Computed values

Sn4PbSe5 (I4/m, #87), under uniaxial strain of +2.4% in the [100] direction, other dimensions fixed by PET-MAD-S 1.6 (machine-learned potential) => strain energy 4.610 meV per atom, uniaxial stress (tension positive) 2.151 GPa